Calculated properties

r2SCAN+rVV10 gives Cl10 Sn7 Te2 in P1 a shear modulus of 9 GPa and a Young's modulus of 23 GPa.
r2SCAN+rVV10 predicts that Pt1 Sn1 Te1 in Pca21 has a shear modulus of 62 GPa and a Young's modulus of 157 GPa.
GGA-PBEsol gives B7 C13 Ca3 in Pmm2 a shear modulus of 69 GPa and a Young's modulus of 176 GPa.
r2SCAN+U gives Be11 Cr1 O12 in P42/mmc a shear modulus of 143 GPa and a Young's modulus of 351 GPa.
r2SCAN+U predicts that Li3 Lu3 Mo2 O12 in Ia-3d has a shear modulus of 79 GPa and a Young's modulus of 201 GPa.
r²SCAN gives Tc3N in P63/mmc a shear modulus of 177 GPa and a Young's modulus of 455 GPa.
r²SCAN gives K2TaSbO6 in P23 a shear modulus of 50 GPa and a Young's modulus of 128 GPa.
r²SCAN gives Al1 N5 P2 Zn1 in Cm a shear modulus of 94 GPa and a Young's modulus of 232 GPa.
r²SCAN predicts that Ba7 Cd2 Hf4 O21 Zn4 in Cm has a shear modulus of 37 GPa and a Young's modulus of 97 GPa.
r2SCAN+U predicts that N1 Nb1 O3 Ti1 in C2/m has a shear modulus of 60 GPa and a Young's modulus of 164 GPa.
r²SCAN gives As3 B4 P1 in I-42m a shear modulus of 145 GPa and a Young's modulus of 329 GPa.
r2SCAN+U gives Li1 Mo3 O8 Sc1 in P63mc a shear modulus of 85 GPa and a Young's modulus of 219 GPa.
r²SCAN predicts that Bi4Pt4O13 in F-43m has a shear modulus of 67 GPa and a Young's modulus of 178 GPa.
r²SCAN gives technetium carbide in I41md a shear modulus of 228 GPa and a Young's modulus of 571 GPa.
r²SCAN gives As1 Ge1 Ta1 in P4/nmm a shear modulus of 106 GPa and a Young's modulus of 259 GPa.
r²SCAN predicts that weissbergite (thallium antimony sulfide) has a shear modulus of 9 GPa and a Young's modulus of 23 GPa.